Q: What does PBEsol give for PdSnTe2 [R-3m]?
A: The product of resistivity and electron mean free path, averaged over directions is 9.873 10⁻¹⁶ Ω m², the bulk resistivity × MFP, basal plane is 10.53 10⁻¹⁶ Ω m², the c-axis resistivity–mean free path product is 8.781 10⁻¹⁶ Ω m², the Poisson's ratio (Voigt–Reuss–Hill average) is 0.316, the longitudinal wave velocity of the polycrystalline aggregate is 3.790 km/s and the transverse elastic wave velocity in the polycrystal is 1.966 km/s.